Crystal & Symmetry & System & Theory & Remark & Result \\
\hline
Pt2TaS6 & #12 & - & r2SCAN+rVV10 & doubtful: the cells may differ in a second way, such as a distortion that only some of them made, so their differences needn't come from the stated change & cell parameter a 11.63 Å; unit-cell parameter c 9.853 Å; cell angle beta (conventional cell) 116.1 ° \\
Zr2WRu3Si3 & Amm2 & +3% biaxial strain in the (001) plane & r²SCAN & - & cell parameter a 3.845 Å; cell length b 11.30 Å; unit-cell parameter c 6.484 Å; density 8.882 g/cm³; mean nearest-neighbour (NN) spacing 2.532 Å; d_min(Si–first shell) 2.433 Å \\
SnPbCd2Br4I4 & P-1 & +2.25% biaxial strain in the (100) plane & r2SCAN+rVV10 & - & cell parameter a 7.876 Å; cell length b 8.147 Å; unit-cell parameter c 8.725 Å; density 5.217 g/cm³; mean nearest-neighbour (NN) spacing 2.916 Å; d_min(Sn–first shell) 3.004 Å \\
YNi2Ga & P63/mmc & - & r²SCAN & - & cell parameter a 4.109 Å; unit-cell parameter c 8.902 Å; density 7.041 g/cm³; mean nearest-neighbour (NN) spacing 2.509 Å; d_min(Ga–first shell) 2.429 Å; longest Ga bond length in the first coordination shell 2.429 Å \\